Task: estimate the PBEsol result for Cs2NiBrCl5 (I4mm).
Answer: E_f -1.23 eV per atom

Q: What does r2SCAN+D3(BJ)-ATM give for ZrTi2VS8 (P-1)?
A: The electronic DOS in a window of about ±0.4 eV centered on the Fermi energy is 0.269 states/eV per atom, the spin polarisation of the electronic states near the Fermi level is 78.16 % and the maximum site-projected spin moment is 1.214 Bohr magnetons.

Q: What does HSE06 give for Ag substituting for Zn in Zn3Ga5 (R-3m) (1 in 12) (remark: doubtful: it includes the strain energy of another functional's geometry)?
A: The substitutional energy is -0.07 eV.

Q: What does r2SCAN+SOC give for a neutral Bi vacancy (8-fold site) in Ba2Ca4Bi3F2 (I4/mmm) (33-atom cell, from the pure elements) (remark: doubtful: it includes the strain energy of another functional's geometry)?
A: The formation energy is 4.08 eV.

Task: estimate the HSE06 result for Ta3VPt8Ni4 (I222) (remark: doubtful: it includes the strain energy of another functional's geometry).
Answer: E_f -0.68 eV per atom

Task: estimate the HSE12s result for HfMoN2 (Pnma).
Answer: electronic DOS in a window of about ±0.4 eV centered on the Fermi energy 0.196 states/eV per atom

Q: What does r2SCAN+rVV10 give for a Sn atom occupying a Ni lattice site (SnNi) in trirutile-type NiTa2O6 (1 in every 4 substituted) (remark: doubtful: the moment doesn't fit the electron count, so bands are partly filled on this k-mesh)?
A: The total spin moment ms of the cell is 4.341 Bohr magnetons and the maximum site-projected spin moment is 1.544 Bohr magnetons.

In the lab, bulk TlBr (Pm-3m) shows a smallest direct gap of 3.02 eV.
Task: estimate the HSE06 result for a sheet of TlBr (Cmcm) (4 layers).
Answer: computed minimum vertical band gap 2.938 eV

Task: estimate the LDA result for an isolated sheet of Ge2PtSe2Te2 (C2/m) (3 layers thick).
Answer: ionisation energy 5.38 eV

Task: estimate the PBEsol result for a Bi atom occupying a Te lattice site (BiTe) in CsLaTe2 (R-3m) (1 in every 14 substituted).
Answer: computed largest gap near EF 1.113 eV and computed ε(lowest unoccupied) − ε(highest occupied) 0.000 eV

Task: estimate the HSE06 result for a (101) film of Sr2Ag2In (about 9 Å thick (on the ordered crystal's own axes), with Ca for the outermost Sr).
Answer: electronic DOS in a window of about ±0.2 eV centered on the Fermi energy 0.524 states/eV per atom

Task: estimate the vdW-DF2 result for the (100) facet of CaAg2SnS4 (I-42m) (15.3 Å thick film) (remark: doubtful: it includes the strain energy of another functional's geometry).
Answer: specific surface energy 0.67 J m-2

Q: What does MS-B86bl give for Ga3SiCPN2 (Pm)?
A: The E_f is -0.14 eV per atom.

Task: estimate the LDA result for the (11-20) facet of YAgSe2 (P-3m1) (16.1 Å thick film) (remark: doubtful: it includes the strain energy of another functional's geometry).
Answer: specific surface energy 0.74 J m-2

Q: What does r2SCAN+SOC give for the (11-20) surface of IrB (P-6m2) (10.6 Å film)?
A: The specific surface energy is 2.31 J m-2.

Task: estimate the HSE06 result for a neutral Ar interstitial in AgTlSnF6 (P312) (27-atom cell, from the pure elements) (remark: doubtful: it includes the strain energy of another functional's geometry).
Answer: formation energy 0.52 eV